ωB97M(2)//PBE0-D3(BJ) gives the gas-phase reaction [Hf(vinyl)4]2 → 2 Hf(vinyl)4 (remark: not checked against measurements) an enthalpy change of dissociation at 298 K of 74.3 kJ mol⁻¹. PBE0-D3(BJ) predicts that the gas-phase reaction [Sb(OH)3]2 → 2 Sb(OH)3 (remark: not checked against measurements) has an enthalpy change of dissociation at 298 K of 66.5 kJ mol⁻¹ and a reaction entropy at 298 K and 1 bar of 213 J/(mol K). PBE0-D3(BJ) gives the gas-phase reaction W2Cl10 → 2 WCl5 (remark: not checked against measurements; spin-orbit coupling is treated only roughly; a ground state's spin is unsure) a ΔHd at 298 K (dissociation) of 71.9 kJ mol⁻¹ and a reaction entropy at 298 K and 1 bar of 199 J/(mol K). PBE0-D3(BJ) predicts that the gas-phase reaction [GaH2(OH)]2 → 2 GaH2(OH) (remark: not checked against measurements) has an enthalpy change of dissociation at 298 K of 174.3 kJ mol⁻¹ and a reaction entropy at 298 K and 1 bar of 182 J/(mol K). ωB97M(2)//PBE0-D3(BJ) predicts that the gas-phase reaction [W(NMe2)5]2 → 2 W(NMe2)5 (remark: not checked against measurements; a ground state's spin is unsure; the dimer is a loose pair) has an enthalpy change of dissociation at 298 K of 30.9 kJ mol⁻¹. r2SCAN+rVV10//PBE0-D3(BJ) predicts that the gas-phase reaction Ta2F10 → 2 TaF5 (remark: not checked against measurements) has a ΔHd at 298 K (dissociation) of 109.6 kJ mol⁻¹. ωB97M-V//PBE0-D3(BJ) predicts that the gas-phase reaction [B(OSiMe3)3]2 → 2 B(OSiMe3)3 (remark: not checked against measurements; the dimer is a loose pair) has an enthalpy change of dissociation at 298 K of 36.1 kJ mol⁻¹, a ΔG_rxn at 298 K and 1 bar of -27 kJ mol⁻¹, a ΔG_rxn at 500 K and 1 bar of -72 kJ mol⁻¹ and a ΔG_rxn at 700 K and 1 bar of -118 kJ mol⁻¹. CCSD(T)//PBE0-D3(BJ) predicts that the gas-phase reaction [GaCl2(NMe2)]2 → 2 GaCl2(NMe2) (remark: not checked against measurements) has an enthalpy change of dissociation at 298 K of 247.0 kJ mol⁻¹.